Formula	Space group	Case	Theory	Remark	Maximum zone-center phonon frequency (no LO-TO splitting) [cm^-1]
MgScZnGa	Pmmm	-	DFT (PBEsol)	without LO-TO splitting	277
ScNbCr4	F-43m	-	MACE-MPA-0 (machine-learned potential)	without LO-TO splitting	263
YScNi4Ga2	P-6m2	-	SevenNet-l3i5 (machine-learned potential)	without LO-TO splitting	239
RuPt2Ag	P4/mmm	-	PET-OMAD-S (machine-learned potential)	without LO-TO splitting	225
Hg6S3Se2Te	P3m1	on the lattice of Cd6S3Se2Te	DFT (PBEsol)	without LO-TO splitting	273
HfSn2S6	P-31m	-	rVV10	without LO-TO splitting	314
AlLaPtAu	R3m	-	DFT (PBEsol)	without LO-TO splitting	298
BaSr2S3	P-3m1	-	DFT (r2SCAN)	without LO-TO splitting	259
LiYAuGa	F-43m	-	hybrid DFT (HSE06)	without LO-TO splitting	292
ScGeSe3	Cmc21	+1% biaxial strain in the (010) plane	rVV10	without LO-TO splitting	253
TaSi5Mo2Ru4	I4/mmm	-	DFT (PBEsol)	without LO-TO splitting	369
InAlGa2P4	Amm2	-	DFT (r2SCAN)	without LO-TO splitting	416
InGa2BAs3P	Cm	-	PET-OMAD-S (machine-learned potential)	without LO-TO splitting	607
LiPtGa	P63/mmc	-	DFT (PBEsol)	without LO-TO splitting	456
Ni2CuAl3	Cmmm	at 10 GPa	PET-OMat-S (machine-learned potential)	without LO-TO splitting	369
Nb2Pd	Fmmm	-0.5% biaxial strain in the (100) plane	PET-MAD-S 1.6 (machine-learned potential)	without LO-TO splitting	221